Calculated properties

Compound & Space group & Theory & Result \\
\hline
C14H9BrOS & P21 & r2SCAN+rVV10 & unsigned quadrupole coupling constant (QCC) of S 38.9 MHz; highest pure quadrupole resonance frequency of sulfur 21.3 MHz; electric field gradient (EFG) V$_{zz}$ at bromine nuclei 73.2 ×10²¹ V/m²; Br quadrupolar asymmetry parameter η$_Q$ 0.08; unsigned quadrupole coupling constant (QCC) of Br 547 MHz; highest pure quadrupole resonance frequency of bromine 274 MHz \\
rhombohedral Ca$_2$Ni$_6$SiB & R$\bar{3}$m & r2SCAN meta-GGA & unsigned quadrupole coupling constant (QCC) of Ni 6.53 MHz; highest pure quadrupole resonance frequency of nickel 3.29 MHz; electric field gradient (EFG) V$_{zz}$ at silicon nuclei -5.45 ×10²¹ V/m²; Si quadrupolar asymmetry parameter η$_Q$ 0.00; electric field gradient (EFG) V$_{zz}$ at boron nuclei 0.44 ×10²¹ V/m²; B quadrupolar asymmetry parameter η$_Q$ 0.00 \\
Ca2CoGa6 & P-3m1 & r2SCAN meta-GGA & unsigned quadrupole coupling constant (QCC) of Co 28.0 MHz; highest pure quadrupole resonance frequency of cobalt 5.99 MHz; electric field gradient (EFG) V$_{zz}$ at gallium nuclei -5.99 ×10²¹ V/m²; Ga quadrupolar asymmetry parameter η$_Q$ 0.20; unsigned quadrupole coupling constant (QCC) of Ga 24.8 MHz; highest pure quadrupole resonance frequency of gallium 12.5 MHz \\
BiZr2O2 & I4/mmm & r2SCAN meta-GGA & unsigned quadrupole coupling constant (QCC) of Zr 6.27 MHz; highest pure quadrupole resonance frequency of zirconium 1.88 MHz; electric field gradient (EFG) V$_{zz}$ at oxygen nuclei 1.44 ×10²¹ V/m²; O quadrupolar asymmetry parameter η$_Q$ 0.00; unsigned quadrupole coupling constant (QCC) of O 0.894 MHz; highest pure quadrupole resonance frequency of oxygen 0.268 MHz \\
orthorhombic BaPdSn$_4$ & Cmcm & r2SCAN meta-GGA & unsigned quadrupole coupling constant (QCC) of Pd 18.5 MHz; highest pure quadrupole resonance frequency of palladium 5.18 MHz \\
orthorhombic La$_3$CuO & Cmcm & r2SCAN meta-GGA & unsigned quadrupole coupling constant (QCC) of O 0.145 MHz; highest pure quadrupole resonance frequency of oxygen 0.042 MHz \\
hexagonal CuMg$_2$Se$_3$ & P6$_3$/mcm & r2SCAN meta-GGA & unsigned quadrupole coupling constant (QCC) of Mg 2.21 MHz; highest pure quadrupole resonance frequency of magnesium 0.663 MHz; electric field gradient (EFG) V$_{zz}$ at selenium nuclei -9.39 ×10²¹ V/m²; Se quadrupolar asymmetry parameter η$_Q$ 0.04 \\
tetragonal MnAuAl$_2$ & P4/mmm & r2SCAN meta-GGA & unsigned quadrupole coupling constant (QCC) of Al 4.07 MHz; highest pure quadrupole resonance frequency of aluminum 1.19 MHz \\
tetragonal Rb$_2$NaPuOF$_5$ & I4mm & r2SCAN+U & unsigned quadrupole coupling constant (QCC) of Na 0.204 MHz; highest pure quadrupole resonance frequency of sodium 0.103 MHz; electric field gradient (EFG) V$_{zz}$ at oxygen nuclei -1.61 ×10²¹ V/m²; O quadrupolar asymmetry parameter η$_Q$ 0.82; unsigned quadrupole coupling constant (QCC) of O 0.995 MHz; highest pure quadrupole resonance frequency of oxygen 0.271 MHz \\
KCdScBr6 & P-31c & r2SCAN+rVV10 & unsigned quadrupole coupling constant (QCC) of Br 103 MHz; highest pure quadrupole resonance frequency of bromine 52.8 MHz \\
KBa2V2F11 & C2/m & r2SCAN+U & unsigned quadrupole coupling constant (QCC) of Ba 14.0 MHz; highest pure quadrupole resonance frequency of barium 7.05 MHz; electric field gradient (EFG) V$_{zz}$ at vanadium nuclei -10.2 ×10²¹ V/m²; V quadrupolar asymmetry parameter η$_Q$ 0.01; unsigned quadrupole coupling constant (QCC) of V 12.8 MHz; highest pure quadrupole resonance frequency of vanadium 2.74 MHz \\
Cs2TcF7 & C2/c & r2SCAN meta-GGA & unsigned quadrupole coupling constant (QCC) of Tc 40.7 MHz; highest pure quadrupole resonance frequency of technetium 6.75 MHz \\
tetragonal Pd$_4$Ag$_3$Ga & I4/mmm & r2SCAN meta-GGA & unsigned quadrupole coupling constant (QCC) of Ga 5.68 MHz; highest pure quadrupole resonance frequency of gallium 2.84 MHz \\
tetragonal TaNbRuRh & I$\bar{4}$m2 & r2SCAN meta-GGA & unsigned quadrupole coupling constant (QCC) of Nb 5.17 MHz; highest pure quadrupole resonance frequency of niobium 0.862 MHz; electric field gradient (EFG) V$_{zz}$ at ruthenium nuclei 2.61 ×10²¹ V/m²; Ru quadrupolar asymmetry parameter η$_Q$ 0.00; unsigned quadrupole coupling constant (QCC) of Ru 29.0 MHz; highest pure quadrupole resonance frequency of ruthenium 8.70 MHz \\
Sc2PtAl & P4/mmm & r2SCAN meta-GGA & unsigned quadrupole coupling constant (QCC) of Al 1.70 MHz; highest pure quadrupole resonance frequency of aluminum 0.510 MHz \\
tetragonal GaHfMoO$_6$ & P4$_2$nm & r2SCAN+U & unsigned quadrupole coupling constant (QCC) of Hf 1641 MHz; highest pure quadrupole resonance frequency of hafnium 344 MHz; electric field gradient (EFG) V$_{zz}$ at molybdenum nuclei 7.36 ×10²¹ V/m²; Mo quadrupolar asymmetry parameter η$_Q$ 0.74; unsigned quadrupole coupling constant (QCC) of Mo 3.91 MHz; highest pure quadrupole resonance frequency of molybdenum 1.08 MHz \\
trigonal Ca$_2$Au$_6$Ga & P$\bar{3}$m1 & r2SCAN meta-GGA & unsigned quadrupole coupling constant (QCC) of Ga 10.7 MHz; highest pure quadrupole resonance frequency of gallium 5.33 MHz \\
orthorhombic BNH$_3$F$_3$ & Pbca & r2SCAN+rVV10 & unsigned quadrupole coupling constant (QCC) of N 1.31 MHz; highest pure quadrupole resonance frequency of nitrogen 0.989 MHz \\
tetragonal La$_5$RuIn & P4/mmm & r2SCAN meta-GGA & unsigned quadrupole coupling constant (QCC) of In 43.8 MHz; highest pure quadrupole resonance frequency of indium 7.29 MHz \\
orthorhombic CuMgPdO$_4$ & Imma & r2SCAN+U & unsigned quadrupole coupling constant (QCC) of Mg 1.36 MHz; highest pure quadrupole resonance frequency of magnesium 0.407 MHz \\
Cu2GaTe2S & Cc & r2SCAN meta-GGA & unsigned quadrupole coupling constant (QCC) of S 9.78 MHz; highest pure quadrupole resonance frequency of sulfur 4.91 MHz \\
RbMgInBr6 & P-31c & r2SCAN+rVV10 & unsigned quadrupole coupling constant (QCC) of Mg 0.038 MHz; highest pure quadrupole resonance frequency of magnesium 0.011 MHz; electric field gradient (EFG) V$_{zz}$ at indium nuclei -0.148 ×10²¹ V/m²; In quadrupolar asymmetry parameter η$_Q$ 0.00; unsigned quadrupole coupling constant (QCC) of In 2.76 MHz; highest pure quadrupole resonance frequency of indium 0.460 MHz \\
tetragonal Ti$_2$NbGa$_4$ & I4/mmm & r2SCAN meta-GGA & unsigned quadrupole coupling constant (QCC) of Nb 61.7 MHz; highest pure quadrupole resonance frequency of niobium 10.3 MHz; electric field gradient (EFG) V$_{zz}$ at gallium nuclei -6.96 ×10²¹ V/m²; Ga quadrupolar asymmetry parameter η$_Q$ 0.63; unsigned quadrupole coupling constant (QCC) of Ga 28.8 MHz; highest pure quadrupole resonance frequency of gallium 15.3 MHz \\
orthorhombic CsLi$_2$I$_2$Cl & Cmcm & r2SCAN+rVV10 & unsigned quadrupole coupling constant (QCC) of Li 0.042 MHz; highest pure quadrupole resonance frequency of lithium 0.022 MHz; electric field gradient (EFG) V$_{zz}$ at iodine nuclei -4.44 ×10²¹ V/m²; I quadrupolar asymmetry parameter η$_Q$ 0.95; unsigned quadrupole coupling constant (QCC) of I 73.9 MHz; highest pure quadrupole resonance frequency of iodine 19.7 MHz \\